Calculations on H_i–H_i in 4H-silicon carbide (4H phase, S = 1/2 center with net charge -1 e, local symmetry close to C1) with PBEsol on HSE06 geometries (remark: this charge is never the stable one) yield a net spin magnetization summed over all C sites of 0.38 electrons, a net spin magnetization summed over all H sites of 0.40 electrons and a net spin magnetization summed over all Si sites of 0.22 electrons.